First-principles data

Q: What does DFT-r2SCAN give for a neutral vacancy on the La sublattice (next to 3 Bi and 3 Te) in rhombohedral La8SnBi3Te4 in R-3m, rhombohedral (supercell of 32 atoms)?
A: The mean radial shift ⟨Δr⟩ of the defect's first neighbours (negative if inward) is -0.004 Å and the maximum host-atom displacement is 0.064 Å.

Task: estimate the PET-OMAD-S (machine-learned potential) result for an orthorhombic Zr2MoGe6(0 0 1) slab in C222, orthorhombic (d_slab = 13.7 Å).
Answer: surface energy γ 1.51 J/m²